With PET-OMat-S (machine-learned potential), we obtain for Mo2Cu3Ni in P-6m2, hexagonal a lowest zone-center optical phonon frequency (negative if imaginary) of 59.91 cm-1.
With PET-OMAD-S (machine-learned potential), we obtain for IrPt2Al2 in P-3m1 (at 10 GPa) a lowest zone-center optical phonon frequency (negative if imaginary) of 133.8 cm-1.
Calculations on TiIrPtAu in Pmmm, orthorhombic with PBEsol yield a lowest zone-center optical phonon frequency (negative if imaginary) of 94.25 cm-1.
With r²SCAN, we obtain for V2Fe in C2/c, monoclinic (on the lattice of Mn2Fe) a lowest zone-center optical phonon frequency (negative if imaginary) of 98.88 cm-1.
Calculations on zinc-blende CdSe (+3% uniaxial strain along [110], other dimensions held) with r²SCAN yield a lowest zone-center optical phonon frequency (negative if imaginary) of 152.8 cm-1.
With PBEsol, we obtain for BaSrBiI in R3m, rhombohedral a lowest zone-center optical phonon frequency (negative if imaginary) of 51.85 cm-1.
Calculations on In2Ga2BAs5 in I-4m2, tetragonal (+3% uniaxial strain along [110]) with GAM yield a lowest zone-center optical phonon frequency (negative if imaginary) of 45.08 cm-1.
With PBEsol, we obtain for ScFeO3 in R-3c, rhombohedral (remark: doubtful) a lowest zone-center optical phonon frequency (negative if imaginary) of -198.2 cm-1.